Computed values

formula; symmetry; system; method; remark; result; expt.
Mg₄P₄PbSn; I4̄2m; -; GGA-PBE; -; volume per atom 21.9 A^3/atom; -
O₉Pb₃Ti₂Zr; Pm; substitutional niobium on the titanium site (5-fold site), 1 in 4; GGA-PBEsol; -; "calculated largest eigenvalue gap in the neighborhood of the Fermi level 2.158 eV; calculated HOMO-LUMO gap 0.000 eV"; -
Gd₂O₂Se; P3̄m1; (101̄1) slab, 9.0 Å film; GGA-PBEsol; -; maximum spin magnetic moment on a single atom 6.785 μB; -
Al6PAs3Sb2; Pmm2; neutral As vacancy (site 2 of 3), 24-atom cell; LDA; -; "average outward relaxation of the first-neighbor shell around the defect -0.120 Å; maximum change in position of a host atom 1.048 Å"; -
As₂BGa; Pmn2₁; -; PET-MAD-S 1.6 (machine-learned potential); -; maximum zone-centre vibrational frequency of the computational cell 630.0 1/cm; -
YNbO4; P2/c; -; SevenNet-0 (machine-learned potential); -; ΔHf -3.13 eV/atom; -
AlInN₂; R3m; (112̄0) slab, 9.9 Å film; HSE06@PBE; -; electron affinity χ 4.06 eV; -
Sb; -; (0001)-oriented slab, about 15 Å thick, with As for the outermost Sb; LDA (VWN); doubtful; mean density of states in a window of roughly ±0.2 eV centred on EF 0.165 states/eV per atom; -
Cd₂Y; P6/mmm; (112̄0) slab, 5.0 Å film; GGA-PBE; -; E_vac − EF 3.69 eV; -
AlN₄ScY₂; Cm; -; r²SCAN; -; "one-third of the trace of the high-frequency dielectric tensor 5.844; static refractive index n(0) averaged over directions 2.417"; -
MoS₂Te₂W; P6̄m2; -; HSE; -; calculated HOMO-LUMO gap 0.147 eV; -
ScNb2VB4; Amm2; -; MACE-MPA-0 (machine-learned potential); -; bulk elastic modulus 248 GPa; -
FKNb₄O₅; P4/mmm; substitutional boron on the oxygen site (4-fold site), 20% B; r²SCAN; -; "cell parameter a 4.136 Å; cell length c 8.723 Å; mean distance between the dopant and its 4 nearest neighbours 2.112 Å; atomic volume change ΔΩ/Ω0 2.889 %"; -
MoW₆; C2/m; (110) slab, 8.6 Å film; r²SCAN; doubtful: it includes the strain energy of another functional's geometry; E_surf 3.75 J/m^2; -
PbSnTe₄Tl₂; C2/m; -; PET-OMAD-S (machine-learned potential); -; lowest optical-branch frequency at the BZ center (negative for an imaginary mode) 36.23 1/cm; -
C₆Si₅Sn; Pm; -; LDA; doubtful: it includes the strain energy of another functional's geometry; ΔHf -0.02 eV/atom; -
hcp Hf; P63/mmc; (0001) surface, 7.6 Å film; GGA-PBE; -; E_vac − EF 4.25 eV; Hf (hcp, P63/mmc): work function = 3.9 eV (photoemission)
Cd₃S₃SeZn; Amm2; -; MACE-MPA-0 (machine-learned potential); -; bulk elastic modulus 51 GPa; -
Cl₆GeZn; -; neutral germanium-on-zinc antisite defect in a sheet, 32-atom cell; HSE03; doubtful; calculated largest eigenvalue gap in the neighborhood of the Fermi level 2.402 eV; -
Cd₄Te₅Zn; Cm; -; r²SCAN; -; "cell parameter a 7.917 Å; cell length b 4.571 Å; cell length c 18.92 Å"; -
trirutile MgO₆Sb₂; -; (100) slab, 4.7 Å film; PBE0@PBE; -; electron affinity χ 5.55 eV; -
AuIn; P4/mmm; (110) slab, 10.7 Å film; GGA-PBE; -; "average nearest-neighbor distance ⟨dNN⟩ 2.977 Å; slab thickness d between the centres of the outermost atoms 8.045 Å; minimum interatomic distance 2.977 Å"; -
Au2Al; -; (110) film, about 9 Å thick; SCAN; -; calculated bandgap 0.00 eV; -
SSeTi; -; nanosheet; GGA-PBEsol; doubtful; mean density of states in a window of roughly ±0.4 eV centred on EF 0.241 states/eV per atom; -
ZB InP; -; substitutional germanium on the indium site, 1 in 27; r2SCANh; -; "calculated largest eigenvalue gap in the neighborhood of the Fermi level 0.818 eV; calculated HOMO-LUMO gap 0.000 eV; maximum spin magnetic moment on a single atom 0.116 μB"; undoped InP (sphalerite, F-43m): band gap = 1.35 eV (at Γ)
AgCo; R3̄m; (101̄0) slab, 6.2 Å film; BLYP; doubtful: it includes the strain energy of another functional's geometry; E_surf 0.52 J/m^2; -
collapsed tetragonal As₂CaFe₂; I4/mmm; (100) slab, 7.9 Å film; GGA-PBEsol; doubtful; E_surf 1.72 J/m^2; -
LaNiPt₄; Cmmm; -; GGA-PBE; -; average distance from Pt to its 6 nearest neighbors 2.683 Å; -
AuSe; -; (010) film, about 8 Å thick, with Cu for the outermost Au; GGA-PBEsol; -; "average nearest-neighbor distance ⟨dNN⟩ 2.374 Å; vertical height h between the lowest and highest atoms 5.299 Å; distance from a substituted site to the nearest host atom in the film 2.232 Å"; -
Ta3AlCN3; Pmm2; -; GGA-PBE; -; volume per atom 10.5 A^3/atom; -
TaW; -; (100)-oriented slab, about 11 Å thick; r²SCAN; -; mean density of states in a window of roughly ±0.2 eV centred on EF 1.026 states/eV per atom; -
SeTeZn₂; R3m; (112̄0) slab, 6.2 Å film; HSE; -; calculated bandgap 2.59 eV; bulk ZnSe0.5Te0.5 (alloy, F-43m): band gap = 2.3 eV